When the recoil ejection of Ru from the surface of Ru(0001), with a quarter layer of O in hcp hollows (2×2) (surface-normal outward recoil, Er = 9.66 eV, Ru with 10 Ru-Ru / 1 Ru-O bonds to the surface, 1.14 Å below the topmost atom, lateral cell 1.01 nm², 0 K, one trajectory) is calculated with r²SCAN molecular dynamics, the m(Ru) within the atomic spheres at t = 127.47 fs is 3.14 μB and the m(Ru) within the atomic spheres at t = 163.47 fs is 3.32 μB.